{"formula": "Rh3MgSr2As4", "sg": "P-4m2", "xc": "r2SCAN meta-GGA", "reflectivity for light of wavelength 450 nm [%]": 21, "reflectivity for light of wavelength 550 nm [%]": 41, "reflectivity for light of wavelength 633 nm [%]": 57, "reflectivity for light of wavelength 650 nm [%]": 59}
{"formula": "Zn8Au3La3", "sg": "C2/m", "xc": "r2SCAN meta-GGA", "reflectivity for light of wavelength 450 nm [%]": 60, "reflectivity for light of wavelength 550 nm [%]": 63, "reflectivity for light of wavelength 633 nm [%]": 62, "reflectivity for light of wavelength 650 nm [%]": 62}
{"formula": "Zn3Pt4Sr2Si", "sg": "P-4m2", "xc": "r2SCAN meta-GGA", "reflectivity for light of wavelength 450 nm [%]": 53, "reflectivity for light of wavelength 550 nm [%]": 58, "reflectivity for light of wavelength 633 nm [%]": 61, "reflectivity for light of wavelength 650 nm [%]": 61}
{"formula": "Ag6Mg5Sc", "sg": "Immm", "xc": "r2SCAN meta-GGA", "reflectivity for light of wavelength 450 nm [%]": 74, "reflectivity for light of wavelength 550 nm [%]": 74, "reflectivity for light of wavelength 633 nm [%]": 73, "reflectivity for light of wavelength 650 nm [%]": 74}
{"formula": "HgBa", "sg": "Pm-3m", "xc": "r2SCAN meta-GGA", "reflectivity for light of wavelength 450 nm [%]": 69, "reflectivity for light of wavelength 550 nm [%]": 63, "reflectivity for light of wavelength 633 nm [%]": 63, "reflectivity for light of wavelength 650 nm [%]": 63}
{"formula": "GaZnV4C2", "sg": "P-6m2", "xc": "r2SCAN meta-GGA", "reflectivity for light of wavelength 450 nm [%]": 52, "reflectivity for light of wavelength 550 nm [%]": 54, "reflectivity for light of wavelength 633 nm [%]": 50, "reflectivity for light of wavelength 650 nm [%]": 51}
{"formula": "Ga2Ca2Ba", "sg": "I4/mmm", "xc": "r2SCAN meta-GGA", "reflectivity for light of wavelength 450 nm [%]": 48, "reflectivity for light of wavelength 550 nm [%]": 51, "reflectivity for light of wavelength 633 nm [%]": 55, "reflectivity for light of wavelength 650 nm [%]": 54}
{"formula": "Mo3WTe2S6", "sg": "P-6m2", "xc": "r²SCAN+rVV10", "reflectivity for light of wavelength 450 nm [%]": 47, "reflectivity for light of wavelength 550 nm [%]": 39, "reflectivity for light of wavelength 633 nm [%]": 39, "reflectivity for light of wavelength 650 nm [%]": 39}
{"formula": "Pd5CaSi2", "sg": "Immm", "xc": "r2SCAN meta-GGA", "reflectivity for light of wavelength 450 nm [%]": 54, "reflectivity for light of wavelength 550 nm [%]": 57, "reflectivity for light of wavelength 633 nm [%]": 59, "reflectivity for light of wavelength 650 nm [%]": 60}
{"formula": "AgIn5Te8", "sg": "F-43m", "xc": "r²SCAN+rVV10", "reflectivity for light of wavelength 450 nm [%]": 41, "reflectivity for light of wavelength 550 nm [%]": 36, "reflectivity for light of wavelength 633 nm [%]": 35, "reflectivity for light of wavelength 650 nm [%]": 34}
{"formula": "RhY3Te", "sg": "P21/m", "xc": "r²SCAN+rVV10", "reflectivity for light of wavelength 450 nm [%]": 38, "reflectivity for light of wavelength 550 nm [%]": 35, "reflectivity for light of wavelength 633 nm [%]": 38, "reflectivity for light of wavelength 650 nm [%]": 39}
{"formula": "CuPd2Zr3", "sg": "P4/mmm", "xc": "r2SCAN meta-GGA", "reflectivity for light of wavelength 450 nm [%]": 29, "reflectivity for light of wavelength 550 nm [%]": 60, "reflectivity for light of wavelength 633 nm [%]": 67, "reflectivity for light of wavelength 650 nm [%]": 68}